Computed values

Within DFT-PBEsol, monoclinic NiAl8Fe3Zr6 (C2) (near pair) (remark: not the ground state; doubtful) is found to have a density of states within about 0.4 eV of the Fermi level of 0.898 states/eV per atom. Hf substituting for Ta (next to 8 Nb) in Ta4Nb5 (P-3m1) (1 in 16) was studied in DFT-r2SCAN, where its density of states within about 0.4 eV of the Fermi level equals 1.339 states/eV per atom.